Simulation summary

α-quartz SiO2 in P3221, Os on Si's site, net spin 2 μB at charge +2 and 1 μB at charge +1 by HISS (remark: the spin is unsure; such values missed their lab check) -> luminescence band width at 0 K for capture of an electron by the defect with charge +2 0.59 eV
4H-silicon carbide, Rh incorporated on the Si sublattice, at the h site of Si, total magnetic moment 1 μ_B for q = 0 and 2 μ_B for q = -1 by hybrid DFT (HSE06) (remark: such values missed their lab check) -> luminescence band width at 0 K for capture of an electron by the defect with charge 0 0.36 eV, full width at half maximum of the emission band at 0 K for hole capture at charge -1 0.36 eV
monoclinic gallium oxide, defect pair of an O vacancy defect and H in an interstitial position, 3-fold Ga-coordinated O site, mean distance 1.91 Å, total magnetic moment 1 μB for q = +2 and 0 μB for q = +1, metastable configuration for q = +1 by hybrid DFT (HSE06) (remark: one charge is never the lowest (negative U); the pair isn't bound at some charges; such values missed their lab check) -> luminescence band width at 0 K for capture of an electron by the defect with charge +2 0.48 eV
monoclinic HfO2 in P21/c, Te on O's site, on the O site with 3 Hf neighbours at a mean 2.08 Å, net spin 0 μB at charge +2 and 1 μB at charge +1 by DFT (r2SCAN) (remark: it has rearranged away from the named sites; one charge is never the lowest (negative U); the host also self-traps holes; such values missed their lab check) -> full width at half maximum of the emission band at 0 K for hole capture at charge +1 0.45 eV
monoclinic ZrO2 in P21/c, S on O's site, on the O site with 3 Zr neighbours at a mean 2.09 Å, net spin 1 μB at charge +1 and 0 μB at charge 0 by DD-r²SCAN (remark: it has rearranged away from the named sites; one charge is never the lowest (negative U); the host also self-traps holes; such values missed their lab check) -> full width at half maximum of the emission band at 0 K for hole capture at charge 0 0.46 eV
beta-silicon nitride, Ir in an interstitial position, spin-polarized, total moment 1 μB at charge state -2 and 0 μB at charge state -3, not the lowest-energy structure but a metastable one at charge state -3 by hybrid DFT (HSE06) (remark: one charge is never the lowest (negative U); such values missed their lab check) -> full width at half maximum of the emission band at 0 K for hole capture at charge -3 0.55 eV
corundum (alumina), Ru incorporated on the Al sublattice, M_tot = 3 μ_B at q = +2, M_tot = 2 μ_B at q = +1 by HISS (remark: such values missed their lab check) -> luminescence band width at 0 K for capture of an electron by the defect with charge +2 0.74 eV
wurtzite GaN in P63mc, Si on N's site, net spin 2 μB at charge +1 and 1 μB at charge 0 by DD-r²SCAN (remark: one charge is never the lowest (negative U); the same atoms are lower as another defect; such values missed their lab check) -> luminescence band width at 0 K for capture of an electron by the defect with charge +1 0.40 eV, full width at half maximum of the emission band at 0 K for hole capture at charge 0 0.38 eV
GaAs (gallium arsenide), As on the Ga site, M_tot = 1 μ_B at q = +1, M_tot = 0 μ_B at q = 0 by HISS (remark: this level is far from its measurements; such values missed their lab check) -> luminescence band width at 0 K for capture of an electron by the defect with charge +1 0.13 eV, full width at half maximum of the emission band at 0 K for hole capture at charge 0 0.12 eV
hexagonal La2O3 in P-3m1, vacancy of O, on the O site with 6 La neighbours at a mean 2.73 Å, net spin 1 μB at charge +1 and 0 μB at charge 0 by DFT (r2SCAN) (remark: the host also self-traps holes; such values missed their lab check) -> full width at half maximum of the emission band at 0 K for hole capture at charge 0 0.39 eV
diamond cubic Si in Fd-3m, Se on Si's site next to a vacancy of Si, net spin 2 μB at charge 0 and 1 μB at charge -1 by HISS (remark: the spin is unsure; such values missed their lab check) -> full width at half maximum of the emission band at 0 K for hole capture at charge -1 0.16 eV
Si₂N₂O (disilicon dinitride oxide) in Cmc2₁, O vacancy defect, M_tot = 0 μ_B at q = 0, M_tot = 1 μ_B at q = -1 by hybrid DFT (HSE06) (remark: such values missed their lab check) -> full width at half maximum of the emission band at 0 K for hole capture at charge -1 0.67 eV
Ge (germanium), substitutional Ag, M_tot = 1 μ_B at q = -2, M_tot = 0 μ_B at q = -3 by hybrid DFT (HSE06) (remark: such values missed their lab check) -> full width at half maximum of the emission band at 0 K for hole capture at charge -3 0.07 eV
ordered Hf₀.₅Zr₀.₅O₂ in Pc, W incorporated on the Hf sublattice, M_tot = 2 μ_B at q = 0, M_tot = 3 μ_B at q = -1 by DFT (r2SCAN) (remark: the host also self-traps holes; such values missed their lab check) -> full width at half maximum of the emission band at 0 K for hole capture at charge -1 0.46 eV
zinc-blende Si₀.₅Ge₀.₅, Se incorporated on the Si sublattice, chemically ordered alloy, total spin moment of 0 μ_B in the +2 charge state and 1 μ_B in the +1 charge state by DD-r²SCAN (remark: such values missed their lab check) -> luminescence band width at 0 K for capture of an electron by the defect with charge +2 0.07 eV, full width at half maximum of the emission band at 0 K for hole capture at charge +1 0.07 eV
rutile germanium dioxide in P4₂/mnm, Ti incorporated on the Ge sublattice, M_tot = 0 μ_B at q = 0, M_tot = 1 μ_B at q = -1 by HISS (remark: such values missed their lab check) -> full width at half maximum of the emission band at 0 K for hole capture at charge -1 0.64 eV